DFT results

ZrVAg2Ga4 in P4mm was studied in HSE06 hybrid DFT (remark: doubtful: the cells may be in different spin or electronic states, so their differences needn't come from the stated change), where its average volume per atom equals 17.3 Å3/atom.
The (010) facet of SrLaGa₂ in #11 (10.8 Å film) was studied in HSE12s, where its theoretical band-gap energy equals 0.00 eV.
The (112̄0) facet of Mg₄IrPtSi₂ in #187 (8.4 Å film) was studied in DFT (PBEsol), where its electron work function equals 4.24 eV.
Ru₂NiCuAl₄ in #107 was studied in DFT (PBEsol), where its bulk modulus K equals 184 GPa.
Zn incorporated on the Ga sublattice (Zn_{Ga}) in L12 Fe₃Ga (1 in 8) was studied in PBEsol+DMFT, where its largest persistent d-electron local moment in the paramagnet equals 1.803 μB and its largest instantaneous d-shell magnetic moment equals 2.336 μB.
Within r2SCAN meta-GGA, Ga substituting for Au in TaRuAu in I4mm (1 in 9) is found to have an a-axis length of 3.320 Å, a c lattice constant of 8.826 Å, a mean distance between the dopant and its 10 nearest neighbours of 2.760 Å and an atomic volume change ΔΩ/Ω_0 of -0.726 %.
Within PET-MAD-S 1.6 (machine-learned potential), Sr incorporated on the Mo sublattice (Sr_{Mo}) in molybdenum phosphide in #156 (1 in 18) is found to have an energy of substitution of 2.91 eV.
Within optB88-vdW, AgAu3Sn in C2/c is found to have a DOS within ~0.2 eV of E_F of 0.274 states/eV per atom.
Within r2SCAN+rVV10, Bi substituting for Si in CuSiO3 in Pmma (1 in 6) (remark: not the ground state; doubtful: two programs disagree under rVV10) is found to have a total magnetic moment per cell of 5 μB.
Within SCAN+rVV10, the (112̄0) facet of potassium azide in #166 (6.2 Å film) (remark: doubtful: it includes the strain energy of another functional's geometry) is found to have a surface energy σ of 0.23 J/m^2.
MgHg₂Se₃ in #44 was studied in SevenNet-l3i5 (machine-learned potential), where its average volume per atom equals 29.7 Å3/atom.
Within vdW-DF2, WMo2Ga in P42/mmc is found to have an average volume per atom of 16.4 Å3/atom.
V₈Ga₂C₃N₃ in #164 was studied in r2SCAN+rVV10, where its DOS within ~0.4 eV of E_F equals 0.605 states/eV per atom.
Within r2SCAN meta-GGA, a neutral native H interstitial (Hᵢ) in RbNa₂H₃ in #71 (30-atom cell) is found to have a maximum atomic displacement in the host lattice of 1.026 Å.
Nb4Mn6SiGe in P-3m1 was studied in r2SCAN meta-GGA, where its average volume per atom equals 13.8 Å3/atom.
The (001) facet of Au₂Sn in #139 (12.7 Å film) was studied in r2SCAN+SOC (remark: doubtful: it includes the strain energy of another functional's geometry), where its surface energy σ equals 1.00 J/m^2.
Within r2SCAN+SOC, the (110) facet of W₅Mo in #123 (8.9 Å film) is found to have a surface energy σ of 3.48 J/m^2.
RuSn₃Pb₅ in #38 was studied in vdW-DF2 (remark: doubtful: the cell and its end members may not have kept one structure), where its E_mix (ref. RuSn₈ and RuPb₈, both P6̄2m) equals 16.12 meV/atom.
Within BEEF-vdW, a neutral Ru-on-Cu antisite in NbRu2Cu in P4/mmm (32-atom cell, from the pure elements) (remark: doubtful: it includes the strain energy of another functional's geometry) is found to have a defect formation enthalpy ΔH_f of -0.28 eV.
Experimentally, Au (Fm-3m) has a work function of 5.31 eV (photoelectric). The (0001) facet of gold in #166 (7.1 Å film) was studied in optPBE-vdW (remark: doubtful), where its electron work function equals 5.44 eV.
Ca₂H₃Br in #164 was studied in r2SCAN meta-GGA, where its elastic stiffness coefficient c44 equals 30.16 GPa, its Poisson's ratio from the Hill-averaged bulk and shear moduli equals 0.233, its polycrystalline longitudinal elastic wave velocity v_l equals 5.295 km/s, its transverse elastic wave velocity in the polycrystal equals 3.124 km/s and its Debye characteristic temperature from elastic data equals 417.3 K.
Se incorporated on the S sublattice (Se_{S}) (site 1 of 3) in Ga₄TeS₃ in #8 (1 in 12) was studied in r2SCAN+D3(BJ), where its a-axis length equals 16.32 Å, its b equals 3.736 Å, its c lattice constant equals 6.421 Å, its mean distance between the dopant and its 3 nearest neighbours equals 2.477 Å and its atomic volume change ΔΩ/Ω_0 equals 0.737 %.
Within HSE06 hybrid DFT, In substituting for Cd in CdZn3S2Se2 in Cm (1 in 4) (remark: doubtful: it includes the strain energy of another functional's geometry) is found to have an energy of substitution of 1.56 eV.
B incorporated on the Si sublattice (B_{Si}) (site 4 of 6) in Si₆Ge₅Sn in #6 (1 in 24) was studied in SevenNet-0 (machine-learned potential), where its energy of substitution equals 0.66 eV.
Within r2SCAN meta-GGA, a neutral Al-on-Ti antisite (Al_{Ti}) in TiMo₅PtAl in #25 (32-atom cell) is found to have a mean radial displacement of the defect's first coordination shell (positive outward) of 0.008 Å and a maximum atomic displacement in the host lattice of 0.061 Å.
The (100) surface of CaAgAsO4 in I-4 (8.4 Å film) was studied in r2SCAN meta-GGA (remark: doubtful: it includes the strain energy of another functional's geometry), where its surface energy σ equals 0.56 J/m^2.
Within DFT (PBEsol), YNbAsO in P4/nmm (remark: without LO-TO splitting) is found to have a maximum zone-center phonon frequency (no LO-TO splitting) of 496 cm^-1.
Within DFT (PBEsol), the (100) facet of Pd₄Au₅ in #139 (12.8 Å film) is found to have an electron work function of 5.01 eV.
In incorporated on the Ti sublattice (In_{Ti}) in vacancy-ordered double perovskite rubidium hexabromotitanate(IV) (1 in 4) was studied in DD-RSH-CAM, where its theoretical maximum gap around the Fermi energy equals 2.885 eV and its largest single-site spin moment (m_max) equals 0.088 μB.
In₈PAs₃Sb₄ in #8 was studied in HSE06 hybrid DFT, where its theoretical ε(lowest unoccupied) − ε(highest occupied) equals 0.000 eV.
lanthanum vanadate in #88 was studied in HSE06 hybrid DFT, where its theoretical smallest direct gap equals 4.932 eV.
Within OFR2, MgZrPdZn in F-43m is found to have a DOS within ~0.4 eV of E_F of 0.499 states/eV per atom.